DFT results

Within hybrid DFT (HSE06), zinc indium selenide (ZnIn2Se4) (No. 111) is found to have a formation energy of -0.73 eV/atom.
Within DFT (r2SCAN), ordered BaCoRhAs1.5P0.5 (No. 5) (at 4.5 GPa) is found to have a volume of 19.1 Å³ per atom.
C4H6N4O3S2 (No. 2) was studied in DFT-LDA, where its directionally averaged hole effective mass (harmonic mean) equals 5.683 mₑ.
Within PET-OMat-S (machine-learned potential), MnNiN2 (I-42d) (remark: without LO-TO splitting) is found to have a maximum zone-center phonon frequency (no LO-TO splitting) of 675 cm-1.
Within DFT (r2SCAN), Mo2SnC (No. 160) is found to have a volume of 14.7 Å³ per atom.
BaCoSe2O8 (No. 148) (spins parallel) was studied in hybrid DFT (HSE06), where its magnetization M equals 0.25 μB/atom.
Within DD-RSH-CAM, LaAuO2 (Pnnm) is found to have a calculated energy band gap of 4.02 eV.
Within HSE06+D3, Bi7PS12 (Pm) is found to have a ρ of 6.314 g/cm3, an average nearest-neighbor distance ⟨dNN⟩ of 2.555 Å, a lattice parameter a of 11.16 Å, a lattice parameter b of 3.889 Å, a lattice parameter c of 11.38 Å and an interaxial angle β in the conventional cell of 91.09 degrees.